Calculated properties

formula	symmetry	method	volume [Å³/atom]
MnPtNi2	P4/mmm	LDA	11.7